Simulation summary

According to PBEsol, Ti substituting for Sc at the coincidence interface of Al3Sc(111) with Ta-terminated WC-type TaN(0001) (one solute atom per 0.87 nm², matched at 1:4 surface cells, rotated by 0°, TaN strained by -1.6% and -1.6%) (remark: not checked against measurements; an idealized interface, with no sites tried inside the TaN) has a solute binding energy at the most stable site relative to a substitutional site in bulk Al3Sc, negative if bound of -0.34 eV.